When the (11-20) TaP surface (P-6m2) (d_slab = 9.9 Å) is calculated with GGA-PBEsol, the average nearest-neighbor distance ⟨dNN⟩ is 2.482 Å, the slab thickness between the outermost nuclei is 8.319 Å and the minimum nearest-neighbour distance is 2.446 Å.

We ran r²SCAN on the (11-20) HgCd2SeTe2 surface (P3m1) (d_slab = 4.5 Å) and found that its average nearest-neighbor distance ⟨dNN⟩ is 2.683 Å, its slab thickness between the outermost nuclei is 2.946 Å and its minimum nearest-neighbour distance is 2.592 Å.

When a two-dimensional structure of Ga2SeS (P3m1) (1L) is calculated with PBE+D3(BJ), the average nearest-neighbor distance ⟨dNN⟩ is 2.411 Å, the z_max − z_min of the atomic positions is 4.726 Å and the lattice parameter a is 3.680 Å.

We ran PBE+D3(BJ) on a two-dimensional structure of GaInSe2 (P3m1) (1L) and found that its average nearest-neighbor distance ⟨dNN⟩ is 2.571 Å, its z_max − z_min of the atomic positions is 5.133 Å and its lattice parameter a is 3.886 Å.

When a sheet of Mo3TeSe5 is calculated with GGA-PBE, the average nearest-neighbor distance ⟨dNN⟩ is 2.565 Å, the z_max − z_min of the atomic positions is 3.559 Å, the lattice parameter a is 5.813 Å, the mean separation ⟨d⟩ between tellurium and its 3 closest neighbors is 2.726 Å and the mean separation ⟨d⟩ between selenium and its 3 closest neighbors is 2.546 Å.

We ran GGA-PBE on the (0 0 1) NbPS surface (Immm) (d_slab = 6.0 Å) and found that its average nearest-neighbor distance ⟨dNN⟩ is 2.452 Å, its slab thickness between the outermost nuclei is 4.803 Å and its minimum nearest-neighbour distance is 2.238 Å.

We ran GGA-PBE on a two-dimensional structure of Sn2Ge2S4Te3Se and found that its average nearest-neighbor distance ⟨dNN⟩ is 2.604 Å, its z_max − z_min of the atomic positions is 3.662 Å, its lattice parameter a is 3.692 Å, its b lattice parameter is 13.14 Å, its mean separation ⟨d⟩ between selenium and its 3 closest neighbors is 2.719 Å and its mean separation ⟨d⟩ between tellurium and its 3 closest neighbors is 2.841 Å.

We ran GGA-PBEsol on the (1 1 0) NiPdCoMn surface (Pmm2) (d_slab = 8.5 Å) and found that its average nearest-neighbor distance ⟨dNN⟩ is 2.440 Å, its slab thickness between the outermost nuclei is 6.633 Å and its minimum nearest-neighbour distance is 2.384 Å.

We ran GGA-PBE on the (0 1 0) monoclinic Cu2GeS3 surface (d_slab = 5.7 Å) and found that its average nearest-neighbor distance ⟨dNN⟩ is 2.245 Å, its slab thickness between the outermost nuclei is 4.213 Å and its minimum nearest-neighbour distance is 2.209 Å.

When a slab cut parallel to the (110) plane of FeN (thickness ~9 Å, Mn replacing the outermost Fe atoms) is calculated with GGA-PBE, the average nearest-neighbor distance ⟨dNN⟩ is 1.785 Å, the z_max − z_min of the atomic positions is 7.653 Å and the shortest interatomic distance between a substituted site and the remainder of the film is 1.744 Å.

When the (1 1 0) cubic HgTe surface (F-43m) (d_slab = 13.8 Å) is calculated with r²SCAN, the average nearest-neighbor distance ⟨dNN⟩ is 2.779 Å, the slab thickness between the outermost nuclei is 12.13 Å and the minimum nearest-neighbour distance is 2.774 Å.

We ran GGA-PBE on the (1 0 0) SiO2 surface (I41/amd) (d_slab = 5.3 Å) and found that its average nearest-neighbor distance ⟨dNN⟩ is 1.694 Å, its slab thickness between the outermost nuclei is 4.124 Å and its minimum nearest-neighbour distance is 1.635 Å.

When the (1 0 0) α-WP2 surface (d_slab = 14.8 Å) is calculated with GGA-PBEsol, the average nearest-neighbor distance ⟨dNN⟩ is 2.396 Å, the slab thickness between the outermost nuclei is 13.08 Å and the minimum nearest-neighbour distance is 2.200 Å.

When the (11-20) surface of InGaSb2 (P3m1) (8.9 Å film) is calculated with GGA-PBEsol, the average nearest-neighbor distance ⟨dNN⟩ is 2.679 Å, the slab thickness between the outermost nuclei is 7.522 Å and the minimum nearest-neighbour distance is 2.614 Å.

When GaCuS2 (P3m1) is calculated with GGA-PBEsol (remark: doubtful), the average nearest-neighbor distance ⟨dNN⟩ is 2.231 Å and the minimum nearest-neighbour distance is 2.199 Å.

When the (0 1 0) NbTiB2 surface (Amm2) (d_slab = 9.9 Å) is calculated with GGA-PBE, the average nearest-neighbor distance ⟨dNN⟩ is 2.062 Å, the slab thickness between the outermost nuclei is 8.104 Å and the minimum nearest-neighbour distance is 1.748 Å.